LDA predicts that fcc Li has a DOS near E_F (about ±0.4 eV) of 0.482 states/eV per atom.
rSCAN gives cubic Ga₄Sb₃N (#215) a DOS near E_F (about ±0.4 eV) of 0.312 states/eV per atom.
GGA-PBEsol predicts that cubic intermetallic CaAg₃ (#221) has a DOS near E_F (about ±0.4 eV) of 0.443 states/eV per atom, a largest normal-mode wavenumber at the simulation cell's Brillouin-zone center of 203.0 1/cm and an enthalpy of mixing ΔH_mix with respect to pure Fm3̄m calcium and Fm3̄m silver of -128.9 meV/atom.
GGA-PBEsol predicts that cubic intermetallic Ni₃PtAl₄ (#229) has a DOS near E_F (about ±0.4 eV) of 0.424 states/eV per atom, an arithmetic mean of the Voigt and Reuss shear moduli of 67.94 GPa, an isotropic Young's modulus in the Voigt–Reuss–Hill (VRH) scheme of 180.9 GPa, a largest normal-mode wavenumber at the simulation cell's Brillouin-zone center of 375.9 1/cm, a mixing energy relative to NiAl and PtAl in the Pm3̄m structure of 16.83 meV/atom and a ν (Hill average) of 0.332.
WC gives cubic Nb (#229) (remark: doubtful) a DOS near E_F (about ±0.4 eV) of 1.365 states/eV per atom.
WC gives A15 Nb3Sn (Pm-3n) a DOS near E_F (about ±0.4 eV) of 1.076 states/eV per atom.
WC gives cubic intermetallic MoAu₃ (#225) (remark: not the ground state; doubtful) a DOS near E_F (about ±0.4 eV) of 0.974 states/eV per atom and a spin polarization around the Fermi energy of 27.98 %.
rev-vdW-DF2 predicts that bcc Mo has a DOS near E_F (about ±0.4 eV) of 0.652 states/eV per atom.